r²SCAN+rVV10 gives tetrakis(dimethylamido)hafnium adsorbed on a full inhibitor layer of butanethiol (bound by BuSH + OH* → C4H9S* + H2O; 5.8 per nm²), less one molecule per cell, on hydroxylated hexagonal La2O3(0001), with 10.0 OH per nm² (1.20 nm² cell) (remark: the slab has a lower form; the surface has many forms, and lower ones may exist) a shortest intermolecular H···H contact (molecule to inhibitor) of 2.10 Å, a precursor Hf height above the top non-hydrogen atom of the undisturbed layer of 2.0 Å and a net charge of the adsorbed molecule by Bader charge analysis of 0.02 e. r²SCAN+rVV10 predicts that tetrakis(dimethylamido)hafnium adsorbed on a full inhibitor layer of butanethiol (bound by BuSH → C4H9S* + ½ H2; 5.3 per nm²), less one molecule per cell, on (110)-oriented W with a (2×1) superstructure of O in threefold hollows (one O per two surface W atoms) (slab cell with a surface area of 1.70 nm²) (remark: the reference layer relaxed to a lower form) has a shortest intermolecular H···H contact (molecule to inhibitor) of 2.18 Å, a precursor Hf height above the top non-hydrogen atom of the undisturbed layer of 2.3 Å and a net charge of the adsorbed molecule by Bader charge analysis of 0.01 e. r²SCAN+rVV10 predicts that tricarbonyl(trimethylenemethane)ruthenium adsorbed on a full inhibitor layer of (dimethylamino)trimethylsilane (bound by SiMe3(NMe2) + H* → SiC3H9* + C2H7N; 3.3 per nm²) on Si0.5Ge0.5(100) with Si-OH and Ge-H on every dimer, zigzagging between the two sides of the row (slab cell with a surface area of 1.22 nm²) (remark: one random arrangement of the alloy) has a shortest intermolecular H···H contact (molecule to inhibitor) of 2.33 Å and a precursor Ru height above the top non-hydrogen atom of the undisturbed layer of 3.1 Å. r²SCAN+rVV10 predicts that bis(ethylcyclopentadienyl)ruthenium adsorbed on a full inhibitor layer of aniline (bound by aniline + OH* → C6H6N* + H2O; 4.3 per nm²) on OH-terminated amorphous InGaZnO4 (6.9 OH nm⁻²) (slab cell with a surface area of 1.16 nm²) (remark: one patch of a glass that a learned potential made; the slab has a lower form) has a shortest intermolecular H···H contact (molecule to inhibitor) of 2.08 Å, a precursor Ru height above the top non-hydrogen atom of the undisturbed layer of 1.7 Å and a net charge of the adsorbed molecule by Bader charge analysis of -0.01 e. r²SCAN+rVV10 predicts that (1,3-cyclohexadiene)(methylcyclopentadienyl)iridium adsorbed on a full inhibitor layer of (dimethylamino)trimethylsilane (bound by SiMe3(NMe2) + H* → SiC3H9* + C2H7N; 2.8 per nm²), less one molecule per cell, on amorphous SiO2 with 4.1 OH per nm² (1.45 nm² cell) (remark: one patch of a glass that a learned potential made; the slab has a lower form) has a shortest intermolecular H···H contact (molecule to inhibitor) of 2.19 Å, a precursor Ir height above the top non-hydrogen atom of the undisturbed layer of 1.0 Å and a net charge of the adsorbed molecule by Bader charge analysis of 0.01 e. r²SCAN+rVV10 predicts that tricarbonyl(1,3-cyclohexadiene)ruthenium adsorbed on a full inhibitor layer of ethanol (bound by EtOH → C2H5O* + ½ H2; 6.7 per nm²), less one molecule per cell, on clean (100)-oriented TiN surface (slab cell with a surface area of 1.78 nm²) has a shortest intermolecular H···H contact (molecule to inhibitor) of 2.20 Å, a precursor Ru height above the top non-hydrogen atom of the undisturbed layer of 2.0 Å and a net charge of the adsorbed molecule by Bader charge analysis of -0.01 e. r²SCAN+rVV10 gives bis(ethylcyclopentadienyl)ruthenium adsorbed on a full inhibitor layer of butanethiol (bound by BuSH → C4H9S* + H*; 4.4 per nm²) on adsorbate-free (010) face of NiSi (Miller indices referred to the Pnma cell with b shortest) (slab cell with a surface area of 1.13 nm²) (remark: the slab has a lower form) a shortest intermolecular H···H contact (molecule to inhibitor) of 2.16 Å, a precursor Ru height above the top non-hydrogen atom of the undisturbed layer of 1.4 Å and a net charge of the adsorbed molecule by Bader charge analysis of 0.01 e. r²SCAN+rVV10 gives bis(ethylcyclopentadienyl)ruthenium adsorbed on a full inhibitor layer of (dimethylamino)trimethylsilane (bound by SiMe3(NMe2) → SiC5H14N* + ½ H2; 2.0 per nm²) on clean Cu(100) (slab cell with a surface area of 1.01 nm²) (remark: crowded by its periodic images) a shortest intermolecular H···H contact (molecule to inhibitor) of 2.28 Å, a precursor Ru height above the top non-hydrogen atom of the undisturbed layer of 1.8 Å and a net charge of the adsorbed molecule by Bader charge analysis of 0.00 e.